DFT results

CaSn (space group Cmcm), under uniaxial strain of -1% in the [001] direction by GGA-PBE → atomic volume 30.5 A^3/atom
hcp Cd, under uniaxial strain of +2.25% in the [11-20] direction by PET-MAD-S 1.6 (machine-learned potential) → lowest optical-branch frequency at the BZ center (negative for an imaginary mode) 31.71 cm-1
Ga4Sb3P (space group P-43m) by DFT-LDA (remark: doubtful) → N(E) within ~0.2 eV of EF 0.024 states/eV per atom
TaTiCN (space group P3m1), lattice fixed to that of TaMoCN by GGA-PBE → density of states at the Fermi level 0.674 states/eV per atom
Bi2S3 (space group R-3m), under uniaxial strain of +2% in the [11-20] direction by PBE+D3(BJ) → c-axis lattice parameter 27.14 angstrom, ρ 6.678 g/cm^3, average nearest-neighbor distance 2.774 angstrom, shortest S–X distance (X in the first shell) 2.726 angstrom, longest S–X distance (X = first-shell neighbor) 2.974 angstrom, mean transverse normal strain -0.676 % [measured: unstrained Bi2S3 (bismuthinite, Pnma): density = 6.81 g/cm³ (mineral, from specific gravity)]
CoFe2O4 (space group Fd-3m), (001) plane strained biaxially by -2% by PET-OMat-S (machine-learned potential) → atomic volume 11.0 A^3/atom
Rb4PtPdF12 (space group R-3m), at 3 GPa by GGA-PBE → computed minimum direct band gap 1.635 eV
BiAlO3 (space group R3m), (0001) biaxial strain, ε∥ = -3%, ε⊥ = 0 by PET-MAD-S 1.6 (machine-learned potential) → energy relative to the unstrained structure 26.62 meV per atom, direction-averaged in-plane stress σip (positive for tension) -13.80 GPa